Crystal & Case & Method & Remark & Result \\
\hline
unsupported (001) nanosheet comprising 4 cationic layers of orthorhombic Pca21-Hf₀.₅Zr₀.₅O₂ & spontaneous polarization along c, Hf and Zr on alternating atomic planes, 1 × 2 lateral cell, positive face gains and negative face loses 1 O²⁻ per 53 Å² & r²SCAN+rVV10 & not checked against measurements; it may have no barrier to the lower form; only metastable & interlayer relaxation between cation layers 1 and 2 relative to the bulk (numbered from the positive polar surface) -1.7 %; interlayer relaxation between cation layers 2 and 3 relative to the bulk (numbered from the positive polar surface) 1.7 %; interlayer relaxation between cation layers 3 and 4 relative to the bulk (numbered from the positive polar surface) -2.7 % \\
freestanding (001)-oriented tetragonal HfO₂ (P42/nmc) thin film with a thickness of 6 cation layers & hkl in the 3.6 × 3.6 × 5.2 Å cell setting, 2 H₂O/25 Å² adsorbed on each face & r²SCAN+rVV10 & not checked against measurements; the film left that phase as it relaxed, and what it became depends on the search; sensitive to the arrangement of H & percentage change from bulk in the separation of cation layers 1 and 2 (labelled from the surface whose vacuum level is higher) 3.1 %; percentage change from bulk in the separation of cation layers 2 and 3 (labelled from the surface whose vacuum level is higher) 2.8 %; percentage change from bulk in the separation of cation layers 3 and 4 (labelled from the surface whose vacuum level is higher) 2.8 %; percentage change from bulk in the separation of cation layers 4 and 5 (labelled from the surface whose vacuum level is higher) 2.9 %; percentage change from bulk in the separation of cation layers 5 and 6 (labelled from the surface whose vacuum level is higher) 3.1 % \\
unsupported (101) nanosheet comprising 8 cationic layers of orthorhombic Pca21-ZrO₂ & polar axis ∥ c, O→N substitution on the (+) face and H⁺ added on the (−) face, 1 each per cell (37 Å²) & r²SCAN+rVV10 & not checked against measurements & interlayer relaxation between cation layers 1 and 2 relative to the bulk (numbered from the positive polar surface) -27.2 %; interlayer relaxation between cation layers 2 and 3 relative to the bulk (numbered from the positive polar surface) 9.2 %; interlayer relaxation between cation layers 3 and 4 relative to the bulk (numbered from the positive polar surface) -2.4 %; interlayer relaxation between cation layers 4 and 5 relative to the bulk (numbered from the positive polar surface) 1.6 %; interlayer relaxation between cation layers 5 and 6 relative to the bulk (numbered from the positive polar surface) -1.6 %; interlayer relaxation between cation layers 6 and 7 relative to the bulk (numbered from the positive polar surface) 5.3 % \\